Computed values

Crystal  Space group  Theory  Result
SrCaNi3  P3m1  r2SCAN+rVV10  electrons per atom (filled shells, Ni 3d) 9.0; band centre from the Fermi level (filled shells, Ni 3d) -1.79 eV
Ir₄PdGa₅  P4/mmm  r2SCAN meta-GGA  electrons per atom (filled shells, Ir 5d) 8.1; band centre from the Fermi level (filled shells, Ir 5d) -3.37 eV; electrons per atom (filled shells, Pd 4d) 9.3; band centre from the Fermi level (filled shells, Pd 4d) -3.81 eV; electrons per atom (filled shells, Ga 4s) 1.0; band centre from the Fermi level (filled shells, Ga 4s) -8.38 eV
MgTeO₃·6H₂O  R3  r2SCAN+rVV10  electrons per atom (filled shells, H 1s) 0.4; band centre from the valence band top (filled shells, H 1s) -6.68 eV; electrons per atom (filled shells, Te 5s) 1.3; band centre from the valence band top (filled shells, Te 5s) -7.47 eV; electrons per atom (filled shells, Te 5p) 2.0; band centre from the valence band top (filled shells, Te 5p) -3.36 eV
NaC₆O₂Br₄  P2₁/c  r2SCAN+rVV10  electrons per atom (filled shells, C 2p) 2.4; band centre from the valence band top (filled shells, C 2p) -6.06 eV; electrons per atom (filled shells, O 2p) 4.7; band centre from the valence band top (filled shells, O 2p) -4.16 eV; electrons per atom (filled shells, Br 4p) 4.9; band centre from the valence band top (filled shells, Br 4p) -3.36 eV
Y2NbRu5B2  P4/mbm  r2SCAN meta-GGA  electrons per atom (filled shells, B 2p) 2.3; band centre from the Fermi level (filled shells, B 2p) -3.64 eV
TlPbInBr₆  P3̄1c  r2SCAN+rVV10  electrons per atom (filled shells, In 5s) 0.9; band centre from the valence band top (filled shells, In 5s) -6.13 eV; electrons per atom (filled shells, In 5p) 1.5; electrons per atom (filled shells, Br 4p) 5.4; band centre from the valence band top (filled shells, Br 4p) -1.83 eV
C₈H₅BrCl₃N₃  P2₁/m  r2SCAN+rVV10  electrons per atom (filled shells, C 2p) 2.5; band centre from the valence band top (filled shells, C 2p) -5.36 eV; electrons per atom (filled shells, H 1s) 0.7; band centre from the valence band top (filled shells, H 1s) -5.31 eV; electrons per atom (filled shells, N 2p) 3.2; band centre from the valence band top (filled shells, N 2p) -4.63 eV
YRhZnGe₂  I4̄m2  r2SCAN meta-GGA  electrons per atom (filled shells, Y 4d) 2.2; band centre from the Fermi level (filled shells, Y 4d) -2.54 eV; electrons per atom (filled shells, Rh 4d) 8.5; band centre from the Fermi level (filled shells, Rh 4d) -2.50 eV; electrons per atom (filled shells, Zn 3d) 9.9; band centre from the Fermi level (filled shells, Zn 3d) -7.72 eV